First-principles data

According to LDA (SIESTA, unrelaxed, minimal basis), a Σ5(210) grain boundary in Cu with C in hole 2 has a resistance-area product of 0.6993 fΩ m².

According to PET-MAD (a learned potential), an oxygen adlayer on a Hf(0001) slab strained by -3% has an oxygen adsorption energy (θ = 1/4 ML) of -7.22 eV, a differential adsorption energy of oxygen on going from 1/4 to 1/2 monolayer of -6.86 eV, an incremental adsorption energy of O from 1/2 to 1 ML coverage of -6.41 eV and a ν(O–surface) at 1/4 ML coverage of 486 1/cm.

According to r²SCAN, sample 9 of the Si₀.₅Ge₀.₅/amorphous Ti₀.₅₀(Si,Ge)0.50 junction with Si replaced by Sn at site 1 of plane 1 (neighbour shell of 1 Ti, 2 Ge and 2 Si) has a ΔV on dopant incorporation of 7.80 Å^3, a residual ΔE after dopant removal of 0.00052 eV and a magnitude of the residual volume change after removing the dopant of 0.28 Å^3.

At the a tunnelling model on HSE06 + SOC level, the amorphous Ti₀.₅₀(Si,Ge)0.50 contact to Si₀.₅Ge₀.₅ with C substituted for Ge at film site 24 (neighbours: 7 Ti, wide sample 6) shows a log10 of the specific contact resistance in Ω cm² of -8.67.

According to PET-MAD (a learned potential), a (10-12) grain boundary in Ru with O in hole 1 and C in hole 3 has a segregation energy per defect of -0.8 eV, a boundary energy γ of -0.753 J/m^2 and an excess volume ΔV/A of 0.926 Å.

According to PET-MAD (a learned potential), O₂ on the rhenium (0001) surface at an oxygen coverage of 3/8 monolayer (oxygen placed next to the pair) has an energy barrier for O₂ dissociation of 0.00 eV and a dissociative ΔE_ads of O₂ of -8.45 eV.

According to HSE06 (VASP, on relaxed structures, arrangements: 3), arsenic diffusion via Si⁰–Si²⁺–O at the -7.5% strained Si(001)/SiO₂ interface (model A, entry 32, d(Si–Si) = 2.36 Å, ∠Si–O–Si = 142°) has an energy of formation relative to the atom in the silicon crystal of 3.06 eV and an energy change ΔE of the diffusion jump of 0.772 eV.

According to PET-MAD (a learned potential), a Σ11(113) grain boundary in W with Cl in hole 1 and Cl in hole 2 and its tight atom taken out has a segregation energy per defect of -3.09 eV, a boundary energy γ of -0.636 J/m^2 and an excess volume ΔV/A of 1.18 Å.